Computed values

orthorhombic MgZnS₂ (No. 62) | r2SCAN+D3(BJ) | formation energy -1.3 eV/atom
monoclinic Ta₂WMo₂S₁₀ (No. 8), two-dimensional crystal, 1 layer | rVV10 | formation energy -0.9 eV/atom
rhombohedral yttrium sesquiselenide (Y₂Se₃) (No. 167) | r2SCAN+rVV10 (remark: doubtful: it includes the strain energy of another functional's geometry) | formation energy -2.2 eV/atom
rhombohedral BaBiSbB₂O₇ (No. 146) | MACE-MPA-0+D3(BJ) (machine-learned potential) | formation energy -2.3 eV/atom
orthorhombic KNaPdS₂ (No. 36) | r2SCAN-L (remark: doubtful: it includes the strain energy of another functional's geometry) | formation energy -1.0 eV/atom
hexagonal Zr₃Ni₂PdAl₃ (No. 189) | LAK | formation energy -0.6 eV/atom
U2OsAl3 (P63/mmc) | PBEsol | formation energy -0.1 eV/atom
tetragonal CrTiCN (No. 99) | HSE06 (remark: doubtful: it includes the strain energy of another functional's geometry) | formation energy -0.8 eV/atom
Ca5Ag (C2/m) | HSE06 (remark: doubtful: it includes the strain energy of another functional's geometry) | formation energy -0.1 eV/atom
Ba2AuO2I (R-3m) | r2SCAN | formation energy -2.1 eV/atom
Sr5AgZn4 (P4/mmm) | r2SCAN | formation energy -0.2 eV/atom
monoclinic FeTa₂S₆ (No. 12) | rVV10 | formation energy -0.9 eV/atom
Ta5VCrGa (Pmm2) | PBEsol | formation energy 0.0 eV/atom
orthorhombic CsHg₂GaTe₄ (No. 23) | HSE06 | formation energy -0.6 eV/atom
triclinic Au₂FeCoF₁₂ (No. 2) | rev-vdW-DF2 | formation energy -1.5 eV/atom
HfTi2Te3 (P-62c) | r2SCAN+rVV10+SOC | formation energy -0.7 eV/atom
rhombohedral Sr₈SnPbO₁₂ (No. 148) | r2SCAN | formation energy -2.7 eV/atom
CsZnI3 (C2/m) | r2SCAN | formation energy -1.3 eV/atom
monoclinic Mg₄AgAu₅InHg (No. 10) | r2SCAN+SOC (remark: doubtful: it includes the strain energy of another functional's geometry) | formation energy -0.4 eV/atom
hexagonal TiCu₃ (No. 194) | r2SCAN | formation energy 0.0 eV/atom
ZrW2MoSe5S3 (Pm) | GAM (remark: doubtful: it includes the strain energy of another functional's geometry) | formation energy -0.3 eV/atom
rhombohedral Pt₂PdGe₄ (No. 166) | AM05 (remark: doubtful: it includes the strain energy of another functional's geometry) | formation energy -0.3 eV/atom
tetragonal MoWFe₆Si₄ (No. 139) | PBEsol | formation energy -0.4 eV/atom
Cd4S2TeSe (I-4) | revTPSS (remark: doubtful: it includes the strain energy of another functional's geometry) | formation energy -0.5 eV/atom
Y2PdSe (R-3m) | WC (remark: doubtful: it includes the strain energy of another functional's geometry) | formation energy -1.3 eV/atom
tetragonal Cu₅NiSb₂ (No. 139) | MACE-MPA-0 (machine-learned potential) | formation energy 0.1 eV/atom
monoclinic Al₄Se₅S (No. 8) | SCAN (remark: doubtful: it includes the strain energy of another functional's geometry) | formation energy -1.0 eV/atom
monoclinic Mg₂Hg₂ZnCd₃S₈ (No. 6) | MACE-MPA-0 (machine-learned potential) | formation energy -0.7 eV/atom
rhombohedral InAl₄P₄As (No. 160) | PBEsol | formation energy -0.5 eV/atom
orthorhombic ScHfZr₂Ti₄ (No. 38) | MACE-MPA-0 (machine-learned potential) | formation energy 0.0 eV/atom
orthorhombic LaCN₂F (No. 63) | PET-MAD-S 1.6 (machine-learned potential) | formation energy -1.9 eV/atom
Y2Sc4Sn3O2 (I4/mmm) | PBEsol | formation energy -1.6 eV/atom